We ran LAK with a full core hole on r²SCAN geometries on an O atom (neighbours In at 2.07 Å (which has 5 O), In at 2.11 Å (5 O), In at 2.18 Å (6 O)) in amorphous form of InGaZnO4 (pristine, quenched model 2, 1 eV broadening, energies calibrated against the measured ZnO peak) (remark: not checked against measurements; a learned potential made the glass) and found that its absolute height of the 1st of 4 peaks in the oxygen K-edge absorption spectrum is 1.18 Mb, its σ_peak (O K-edge, 2nd of 4 peaks) is 0.57 Mb, its O K-edge absorption cross section at the 3rd of 4 peaks is 0.61 Mb and its oxygen K-edge X-ray absorption cross section at peak 4 of 4 is 0.52 Mb.
When an O atom (neighbours In at 2.15 Å (which has 6 O), In at 2.22 Å (6 O), In at 2.26 Å (6 O), In at 2.34 Å (5 O); 3.87 Å from the defect) at an O vacancy (charge +2; the missing O was bonded to 3 In and 1 Zn; nearest metals In at 2.5 Å, In at 2.5 Å, In at 2.6 Å, Zn at 2.7 Å and In at 3.3 Å) in amorphous In-Ga-Zn-O (In:Ga:Zn = 10:1:1) (broadened by 1 eV, energy scale aligned to the experimental peak of ZnO) is calculated with LAK with a full core hole on r²SCAN geometries (remark: not checked against measurements; a learned potential made the glass), the absolute height of the 1st of 3 peaks in the oxygen K-edge absorption spectrum is 1.28 Mb, the σ_peak (O K-edge, 2nd of 3 peaks) is 0.75 Mb and the O K-edge absorption cross section at the 3rd of 3 peaks is 0.37 Mb.
When an O atom (neighbours Ga at 1.82 Å (which has 4 O), In at 2.08 Å (5 O), In at 2.15 Å (6 O)) in amorphous InGaO_x (In/Ga = 1/1) (pristine, quenched model 1, 1 eV broadening, energies calibrated against the measured ZnO peak) is calculated with r²SCAN with a full core hole (remark: not checked against measurements; a learned potential made the glass), the absolute height of the 1st of 4 peaks in the oxygen K-edge absorption spectrum is 1.04 Mb, the σ_peak (O K-edge, 2nd of 4 peaks) is 0.84 Mb, the O K-edge absorption cross section at the 3rd of 4 peaks is 0.53 Mb and the oxygen K-edge X-ray absorption cross section at peak 4 of 4 is 0.42 Mb.
When an O atom (neighbours Zn at 2.02 Å (which has 4 O), Zn at 2.03 Å (4 O), In at 2.19 Å (6 O), In at 2.19 Å (6 O)) in amorphous In-Ga-Zn-O (In:Ga:Zn = 2:1:2) (pristine, quenched model 2, 1 eV broadening, energies calibrated against the measured ZnO peak) is calculated with LAK with a full core hole on r²SCAN geometries (remark: not checked against measurements; a learned potential made the glass), the absolute height of the 1st of 3 peaks in the oxygen K-edge absorption spectrum is 1.24 Mb, the σ_peak (O K-edge, 2nd of 3 peaks) is 0.74 Mb and the O K-edge absorption cross section at the 3rd of 3 peaks is 0.47 Mb.
We ran r²SCAN with half a core hole on an O atom (neighbours Zn at 2.00 Å (which has 4 O), Zn at 2.01 Å (5 O), In at 2.17 Å (5 O), Zn at 2.20 Å (5 O)) in amorphous InZnO_x (In/Zn = 1/3) (pristine, quenched model 2, 1 eV broadening, energies calibrated against the measured ZnO peak) (remark: not checked against measurements; a learned potential made the glass) and found that its absolute height of the 1st of 3 peaks in the oxygen K-edge absorption spectrum is 0.92 Mb, its σ_peak (O K-edge, 2nd of 3 peaks) is 1.10 Mb and its O K-edge absorption cross section at the 3rd of 3 peaks is 0.37 Mb.
When an O atom (neighbours Zn at 1.84 Å (which has 3 O), Zn at 1.95 Å (4 O), Zn at 2.16 Å (5 O), In at 2.21 Å (6 O)) in amorphous In-Ga-Zn-O (In:Ga:Zn = 1:1:2) (pristine, quenched model 1, 1 eV broadening, energies calibrated against the measured ZnO peak) is calculated with LAK with a full core hole on r²SCAN geometries (remark: not checked against measurements; a learned potential made the glass), the absolute height of the 1st of 3 peaks in the oxygen K-edge absorption spectrum is 0.87 Mb, the σ_peak (O K-edge, 2nd of 3 peaks) is 0.78 Mb and the O K-edge absorption cross section at the 3rd of 3 peaks is 0.43 Mb.
When an O atom (of a hydroxyl; neighbours In at 2.12 Å (which has 6 O), In at 2.31 Å (6 O); H at 0.967 Å; 0.97 Å from the defect) at interstitial H (charge +1; as a hydroxyl; nearest metals In at 2.7 Å, Ga at 2.9 Å, In at 2.9 Å, Ga at 3.2 Å and Ga at 3.3 Å) in amorphous In-Ga-Zn-O (In:Ga:Zn = 1:2:1) (broadened by 1 eV, energy scale aligned to the experimental peak of ZnO) is calculated with LAK with a full core hole on r²SCAN geometries (remark: not checked against measurements; a learned potential made the glass; includes a lasting rearrangement of the glass), the absolute height of the 1st of 2 peaks in the oxygen K-edge absorption spectrum is 1.36 Mb and the σ_peak (O K-edge, 2nd of 2 peaks) is 0.58 Mb.
When an O atom (neighbours Ga at 1.82 Å (which has 4 O), Zn at 2.04 Å (3 O), In at 2.10 Å (5 O); 2.38 Å from the defect) at an O vacancy (charge +2; the missing O was bonded to 2 In, 1 Ga and 1 Zn; nearest metals Zn at 1.8 Å, Ga at 2.5 Å, In at 2.6 Å, In at 2.7 Å and Zn at 3.5 Å) in amorphous In-Ga-Zn-O (In:Ga:Zn = 4:2:3) (broadened by 1 eV, energy scale aligned to the experimental peak of ZnO) is calculated with LAK with a full core hole on r²SCAN geometries (remark: not checked against measurements; a learned potential made the glass; the structure isn't a minimum in HSE06), the absolute height of the 1st of 4 peaks in the oxygen K-edge absorption spectrum is 0.91 Mb, the σ_peak (O K-edge, 2nd of 4 peaks) is 0.82 Mb, the O K-edge absorption cross section at the 3rd of 4 peaks is 0.83 Mb and the oxygen K-edge X-ray absorption cross section at peak 4 of 4 is 0.49 Mb.